{"compound": "ZrSbH", "space_group": "P4/nmm", "method": "DFT-r2SCAN", "net magnetization [Bohr magnetons per atom]": 0.00}
{"compound": "NbFeP", "space_group": "Pnma", "system": "(112) surface plane, spin polarisation off", "method": "DFT-r2SCAN", "surface energy γ [J m⁻²]": 2.42}